DFT results

ωB97X-D3(BJ) predicts that the transition state of the gas-phase ligand exchange W((CH3)3CN)2(N(CH3)2)2 + Si2H6 → WH((CH3)3CN)2(N(CH3)2) + CH3N(CH3)SiH2SiH3 (singlet reaction channel) has an interatomic distance R(W-N) of the cleaving bond of 2.14 Å, a MBO(W–N) for the breaking bond of 0.58, an interatomic distance R(Si-H) of the cleaving bond of 1.63 Å, a MBO(Si–H) for the breaking bond of 0.52, a forming W–H bond length of 2.02 Å and a Mayer bond order of the developing tungsten–hydrogen bond of 0.38.